Computed values

Within r²SCAN, a Ta2AsP(11-20) slab (space group #187) (thickness t = 5.0 Å) is found to have a surface energy of 2.11 J/m².

A free-standing 2D crystal of PbSnO2 (lead tin oxide) (space group #99) (N = 2 layers) was studied in LDA (remark: doubtful), where its ionization potential equals 3.50 eV.

Within r²SCAN, Pt4Bi3Sb5 (space group R3) is found to have a density of 11.62 g/cm³, a mean distance to the nearest neighbour of 2.716 Å, a lattice constant a of 9.287 Å, a lattice constant c of 11.57 Å, a mean distance from Bi to its 4 nearest neighbours of 2.822 Å and a mean distance from Sb to its 4 nearest neighbours of 2.747 Å.

A free-standing 2D crystal of ScSbSeTe2 (space group #160) (N = 2 layers) was studied in optB88-vdW (remark: doubtful), where its ionization potential equals 5.86 eV.

ScGaAl2O6 (scandium gallium aluminum oxide) (space group #146) was studied in MACE-MPA-0 (machine-learned potential), where its energy of formation equals -2.97 eV per atom.

Within GGA-PBEsol, V_{O}× (site 1 of 2) in anhydrite (CaSO4) (48 atoms per supercell, pure elements as reference) is found to have a defect formation energy of 3.09 eV.

a chalcopyrite GaAgS2(110) slab (space group #122) (thickness t = 8.2 Å) was studied in PBE0@PBE, where its electron affinity equals 3.79 eV.

Within r²SCAN, the Ti-Nb-Cu compound TiNbCu2 (space group #99) is found to have an energy of formation of -0.01 eV per atom.